DFT results

Compound & Case & Functional & Remark & O 1s BE shift (initial state only) vs. mean O BE of the defect-free film [eV] & Initial-state chemical shift of the O 1s XPS binding energy from the same atom's defect-free value [eV] \\
\hline
amorphous InGaZnO4 & O atom (bonded to 2 Ga and 2 Zn; 2.44 Å from the defect) at an O vacancy (charge 0; the missing O was bonded to 1 In, 1 Ga and 2 Zn; nearest metals Ga at 1.8 Å, In at 2.3 Å, Zn at 2.5 Å, Zn at 2.5 Å and Zn at 3.2 Å) & r2SCAN & not checked against measurements; a learned potential made the glass; with the core hole its sign may differ & 0.14 & 0.40 \\